Task: estimate the r2SCAN+rVV10 result for hexafluoroacetylacetone (enol) adsorbed on bare bixbyite Y2O3(111) (coverage 0.52 × 10¹⁴ cm⁻², molecular state) (remark: at best metastable, as a reacted form is lower in r2SCAN+rVV10).
Answer: surface deformation energy 1.66 eV, deformation energy of the adsorbate 3.55 eV, adsorbate-slab interaction energy, excluding deformation energies -8.44 eV and nonlocal vdW term of the adsorption energy -0.58 eV

Task: estimate the DD-r2SCAN result for In on Hf's site next to a vacancy of O in monoclinic HfO2 (P21/c) (on the O site with 3 Hf neighbours at a mean 2.08 Å, net spin 1 μB at charge 0 and 0 μB at charge -1) (remark: one charge is never the lowest (negative U); one vibration describes it poorly; such barriers missed their lab check, and real ones can be far lower).
Answer: classical thermal barrier for electron capture from the 1D configuration-coordinate model, starting charge state 0 0.52 eV and nonradiative electron capture barrier in the Marcus approximation, charge state 0 before capture 0.24 eV

Q: What does B2GP-PLYP-D3(BJ)//ωB97X-D3(BJ) give for the gas-phase dissociative ionization e⁻ + Ir(allyl)(CO) → Ir(allyl) + CO⁺ + 2 e⁻ (remark: not checked against measurements)?
A: The thermochemical onset at 0 K is 16.73 eV.

Q: What does PBEsol give for a 2-atom W cluster adsorbed on Si(111) whose top Si atoms each carry one CH3 (unreacted with the surface) (remark: the same calculation in r2SCAN+rVV10 missed its lab check)?
A: The energy of the heaped or upright form less the flat-lying form is -0.34 eV.

Task: estimate the PBEsol ΔSCF on r2SCAN+rVV10 geometries result for a Nb atom (bonded to 5 N) of gaseous pentakis(dimethylamido)niobium (Nb(NMe2)5) (in the isolated-molecule limit) (remark: its lab check passed, but lacked some of these elements; its calibration, in a metal, may not carry over; less sure for a transition metal in a compound).
Answer: Nb 3d5/2 XPS binding energy on the vacuum scale with single-line experimental calibration 209.73 eV

Task: estimate the HSE06 on r2SCAN geometries result for the 24 Zn atoms in melt-quenched amorphous InGaZnO4 (quench rate 3 K/ps) (non-defective cell, melt-quench realization 1) (remark: such values missed their lab check; a learned potential made the glass).
Answer: site-averaged absolute value of C_Q for ⁶⁷Zn (all Zn sites) 21.6 MHz, magnitude of the ⁶⁷Zn quadrupole coupling constant C_Q averaged over the 18 atoms with 4 O nearest neighbors 22.5 MHz and magnitude of the ⁶⁷Zn quadrupole coupling constant C_Q averaged over the 6 atoms with 5 O nearest neighbors 18.9 MHz

Task: estimate the rev-vdW-DF2 result for AlMe2Cl adsorbed on TiN(111), with a full layer of F in the places of the next N (coverage 1.08 × 10¹⁴ cm⁻², molecular state) (remark: not checked against measurements; an idealized termination).
Answer: adsorption energy referenced to ½ [Me2AlCl]2 0.21 eV

Q: What does PBE0-D3(BJ)//ωB97X-D3(BJ) give for the gas-phase reaction SiCl3(CH2CH2CH3) + cyclo[OSiH2OSiH2OSiH2] → SiCl2(CH2CH2CH3)(OSiH2OSiH2OSiH2Cl) (second reactant: a molecular model of a siloxane ring of three Si; surface modeled: silica) (remark: not checked against measurements; part of the path wasn't followed, so the barrier may be higher)?
A: The activation enthalpy at 298 K relative to the separated reactants on the singlet surface is 109.6 kJ mol⁻¹.

Task: estimate the ωB97M-V/SMD//B3LYP-D4 result for the third transition state in the aqueous cleavage of the Si-O bond of Si(OH)3-OB(OH)3⁻ (a cluster model of borosilicate glass) by F⁻ (3 further explicit waters, etchant at 1 mol/L, associative path; at this point: Si-O breaks) (remark: continuum solvation is poor at so high a charge).
Answer: Wiberg bond index of the Si–O bond to the leaving group 0.26, intrinsic atomic orbital (IAO) charge on the Si center 1.92 e and IAO charge on the leaving O -0.78 e

Task: estimate the rev-vdW-DF2 result for single Y atom on free-standing ML 1H-TaS2 with one empty S column (remark: the same calculation in r2SCAN+rVV10 missed its lab check).
Answer: ETS (through-sheet penetration, free atom = 0) -3.77 eV, formation energy of the pass-through transition state, referenced to bulk Y 0.46 eV and transition-state energy for passing through the sheet, relative to an adatom on the pristine sheet 2.90 eV

Task: estimate the PBEsol result for phosphorus on a lattice site (P_Ru) in hcp Ru (P6_3/mmc) (remark: this method missed its lab check).
Answer: lowest eigenvalue of the elastic dipole tensor (positive for lattice expansion) -3.2 eV, median of the three elastic dipole tensor eigenvalues (positive when the crystal tends to expand) -3.2 eV and largest eigenvalue of the defect force-dipole tensor (positive when the defect expands the lattice) -2.9 eV

Task: estimate the r2SCAN result for [1-100](11-26) STGB of hcp Zr (remark: this method missed its lab check; r2SCAN puts another bulk phase lower; a lower structure may exist; may depend on the cell's size).
Answer: grain boundary energy 0.625 J/m2 and GB excess volume per unit area 0.15 Å

Q: What does r2SCAN+rVV10 give for the reaction Hf(NMe2)4 → C8H23HfN4* + H* (by C-H scission; Hf(NMe2)4 = tetrakis(dimethylamido)hafnium) at a full inhibitor layer of benzenethiol (bound by PhSH → C6H5S* + ½ H2; 5.4 per nm²), less one molecule per cell, on bare Cu(111) (1.48 nm² cell) (remark: not checked against measurements; a higher saddle may lie on the way; a surface atom is drawn up, over an unknown barrier; an unconfirmed saddle; the inhibitors move aside, over an unknown barrier)?
A: The ΔETS (vs. separated reactants) is 2.15 eV and the energy barrier with respect to the adsorbed state is 2.82 eV.

Task: estimate the r2SCAN+rVV10 with HSE06 band edges result for antimony incorporated on the germanium sublattice (Sb_Ge) in cristobalite-like GeSe2 (I-42d) (remark: a charge may not be stable; this method missed its lab check).
Answer: charge-state transition level (+/0) referenced to the VBM 1.05 eV, donor ionization energy (+/0) 1.32 eV, acceptor ionization energy (0/-) 1.13 eV and charge-state transition level (0/-) under the CBM 1.25 eV

Task: estimate the transition-state theory on r2SCAN+rVV10 result for the reaction Ru(tmm)(CO)3 → Ru(tmm)(CO)2* + CO (Ru(tmm)(CO)3 = tricarbonyl(trimethylenemethane)ruthenium) at a full inhibitor layer of octylphosphonic acid (bound by OctPO3H2 + OH* → PC8H18O3* + H2O; 0.7 per nm²) on SiOCH, modeled as methylated amorphous SiO2 with 2.8 Si-CH3 and 1.4 OH per nm² (at a gas pressure of 10 Pa, in a 1.45 nm² simulation cell) (remark: not checked against measurements; a spectator ligand has slipped on or left its metal; from a constrained structure, not a true saddle; one patch of a glass that a learned potential made; the constraint may raise the top; the slab may have a lower form; the true top may be higher; with estimated vibrations).
Answer: log10 of the attempt frequency for reaction from the adsorbed state in s⁻¹ at 250 °C 13.1 and log10 of the first-order rate constant for reaction of the adsorbed species, in s⁻¹, at 250 °C -10.0

Task: estimate the ωB97M-V/C-PCM//B3LYP-D4 result for the aqueous-phase reaction between H2O and SnH3(SiH3) forming SiH3(OH) and SnH4 (1 mol dm⁻³ in pure water, undissociated forms, no explicit solvent) (remark: checked against only a few measurements).
Answer: G(products) − G(reactants) at 25 °C -63.1 kJ mol⁻¹

Q: What does ωB97X-D3(BJ) give for gaseous WHF5 (name: pentafluorohydridotungsten)?
A: The W–H separation is 1.681 Å, the center–ligand internuclear distance R(W–F) is 1.845 Å, the smallest fluorine–tungsten–fluorine angle is 80 °, the max. bond angle F-W-F is 142 °, the smallest angle between W–F and W–H bonds at the same W atom is 73 ° and the ∠(F–W–H)_max is 130 °.

Task: estimate the PBEsol result for the Al-ended (100) surface of RuAl (Pm-3m) (reconstruction not included) (remark: not checked against measurements).
Answer: surface energy γ (chemical potentials midway between the pure elements' limits) 1.4 J/m2

Q: What does r2SCAN+rVV10 give for the reaction HfCpCl3 → C5H4Cl3Hf* + H* (by C-H scission; HfCpCl3 = trichloro(cyclopentadienyl)hafnium) on pristine W(110) (supercell area of 1.13 nm²) (remark: this method missed its lab check on barriers; a lower path may exist)?
A: The ΔETS (vs. separated reactants) is -2.90 eV.

Task: estimate the PBEsol result for rutile TiO2 with 2 Al for Ti and 1 O vacancy in 8 formula units (lowest arrangement found, (110) film strained 50% of the way to the lattice of SnO2, space group P1, the ideal rutile cell's axes a ≤ b, single domain at 0 K and fixed strain) (remark: the same calculation in r2SCAN+rVV10 missed its lab check; functionals disagree on whether it's polar; the cell is polar, so this may be a frozen ferroelectric's response; its symmetry isn't settled; undoped rutile TiO2 comes out much too soft).
Answer: lowest principal value of the static dielectric constant κ 31.5, second-largest eigenvalue of the total (electronic + ionic) dielectric tensor 50.1 and maximum principal static relative permittivity 337

Q: What does HSE06 on r2SCAN geometries give for an O atom (bonded to 3 In and 1 Zn at 2.02 to 2.40 Å) in amorphous In-Ga-Zn oxide (In:Ga:Zn = 5:1:3) (defect-free, quenched sample 1) (remark: such values missed their lab check; a learned potential made the glass)?
A: The ¹⁷O NMR quadrupolar coupling parameter C_Q is 3.41 MHz.

Task: estimate the r2SCAN result for Cl substituting for Cu at the coincidence interface of Al-terminated θ-CuAl2(001) with O-terminated α-quartz SiO2(0001) (interfacial solute density of one atom per 1.08 nm², 3:5 surface cells in coincidence at 15°, SiO2 side strained by 3.5% and -0.4%) (remark: not checked against measurements; an idealized interface, with no sites tried inside the SiO2; the partner has distorted; a lower structure may exist; the conductor would break within itself first; the fracture surfaces are metastable; the bare oxygen-rich face may have a lower form).
Answer: free-surface segregation energy (substitutional, bulk CuAl2 reference, solute on the CuAl2 fracture face, negative = binding) -3.20 eV

Q: What does r2SCAN-D4//ωB97X-D3(BJ) give for gaseous SiEt (name: ethylsilicon) (remark: not checked against measurements)?
A: The vertical IE is 7.18 eV, the adiabatic ionisation potential (AIP) is 6.86 eV, the vertical electron affinity (VEA) is 1.00 eV and the vertical detachment energy of the anion is 1.13 eV.

Q: What does LAK + Landauer transport give for the (101) symmetric tilt grain boundary about the [010] axis in θ-CuAl2, with Cl replacing Al (segregant areal density 4.34 nm^-2) (remark: the same calculation in r2SCAN missed its lab check on pure metals' clean boundaries; a lower structure of the clean boundary exists; may not be converged)?
A: The excess specific resistance relative to the clean boundary is 0.39 fΩ m², the resistance-area product is 1.07 fΩ m², the average reflection probability R is 50.5 % and the ballistic Landauer conductance per unit area is 0.4736 ×10¹⁵ S/m².